Calculated properties

tetragonal Li$_{3}$NbO$_{4}$ (space group I4/mmm), pressure: 6 GPa by r²SCAN => ΔV/V -4.719 %